Computed values

| Crystal | Space group | System | Method | Onset of strong absorption (10 per μm) [eV] | Reflectance at 589 nm [%] | Refractive index at 589 nm | Extinction coefficient at 589 nm | Refractive index at 193 nm | Extinction coefficient at 193 nm |
|---|---|---|---|---|---|---|---|---|---|
| Rb$_{2}$TeO$_{2}$F$_{4}$ | I4/m | -2.25% uniaxial strain along [100], other dimensions held | DD-r2SCANH | 9.600 | 2.925 | 1.413 | 0.000 | 1.470 | 0.000 |